crystal & symmetry & case & theory & remark & result \\
\hline
PdNiAuIn2 & P3m1 & - & DFT (PBEsol) & - & DOS within ~0.4 eV of E$_F$ 0.468 states/eV per atom \\
SnGe$_2$SiC$_2$ & P1, triclinic & - & r2SCAN meta-GGA & - & ρ 5.405 g/cm3; ⟨d$_{NN}$⟩ 1.898 angstrom; a 6.126 angstrom; lattice parameter b 6.195 angstrom; c-axis length 6.271 angstrom; average distance between each Ge atom and its closest neighbour 2.078 angstrom \\
Au$_8$Ag$_3$Ga$_2$ intermetallic & Cmmm, orthorhombic & neutral Au$_\text{i}$, 26-site supercell, all Δμ = 0 relative to the elemental phases & DFT (PBEsol) & - & ΔE$_f$ -0.43 eV \\
Hf$_4$Rh$_3$Zn intermetallic & I4/mmm, tetragonal & (100) slab, slab thickness = 11.6 Å & r2SCAN meta-GGA & - & ⟨d$_{NN}$⟩ 2.694 angstrom; shortest interatomic distance 2.569 angstrom \\
Sr4SnP & P4/mmm & - & DFT (PBEsol) & without LO-TO splitting & highest phonon wavenumber at q = 0 (without LO–TO splitting) 186 cm⁻¹ \\
vanadium oxide (VO) & - & (11-20) film, ~9 Å thick & r2SCAN meta-GGA & doubtful: the cells may be in different spin or electronic states, so their differences needn't come from the stated change & DOS within ~0.2 eV of E$_F$ 0.425 states/eV per atom \\
yttrium ruthenium antimonide (Y$_6$RuSb$_2$) & P$\bar{6}$2m, hexagonal & - & DFT (PBEsol) & - & elastic stiffness coefficient c$_{33}$ 98.49 GPa; elastic stiffness coefficient c$_{44}$ 48.87 GPa; Hill-averaged Poisson ratio 0.269; longitudinal wave speed c$_L$ in a polycrystal 4.359 km s⁻¹; speed of sound (shear waves, polycrystal) 2.450 km s⁻¹; Debye temperature from elastic constants 273.4 K \\
ordered GaP$_{0.2}$Sb$_{0.8}$ & I$\bar{4}$, tetragonal & neutral Ga$_\text{P}$, supercell size: 40 atoms & r2SCAN meta-GGA & - & calculated largest eigenvalue gap in the neighborhood of the Fermi level 0.569 eV; calculated energy gap between occupied and unoccupied states 0.000 eV \\
PbScIO$_6$ & P312, trigonal & neutral Cu$_\text{i}$, supercell size: 27 atoms & r2SCAN meta-GGA & - & total spin magnetic moment of the cell 1 Bohr magnetons; maximum local spin moment 0.493 Bohr magnetons \\
hafnium titanium nitride (Hf$_6$TiN$_7$) & R$\bar{3}$, rhombohedral & neutral V$_\text{N}$ (next to 5 Hf and 1 Ti), supercell size: 28 atoms & DFT (PBEsol) & - & DOS within ~0.4 eV of E$_F$ 0.355 states/eV per atom \\
Sr3Pt4Al4 & I-42m & Zn substituting for Al, 1 in 12 & DFT (PBEsol) & - & DOS within ~0.4 eV of E$_F$ 0.456 states/eV per atom \\
BSe & P$\bar{3}$m1, trigonal & - & DFT-LDA & - & hole conductivity effective mass (directional harmonic mean) 0.555 m₀ \\
indium gallium aluminum phosphide (InGa$_4$Al$_3$P$_8$) & P$\bar{4}$m2, tetragonal & - & B1WC & - & calculated largest eigenvalue gap in the neighborhood of the Fermi level 2.153 eV; calculated energy gap between occupied and unoccupied states 2.153 eV \\
YLuS3 & Cmcm & - & HSE06 hybrid DFT & - & optical transition energy (median) 6.392 eV \\
Hf$_5$Sn$_3$ intermetallic & P6$_3$/mcm, hexagonal & - & HSE06 hybrid DFT & - & DOS within ~0.4 eV of E$_F$ 0.430 states/eV per atom \\
D019 Co$_3$Mo & - & (0001) slab, slab thickness = 4.0 Å & WC & doubtful: it includes the strain energy of another functional's geometry & surface energy 3.10 J/m^2 \\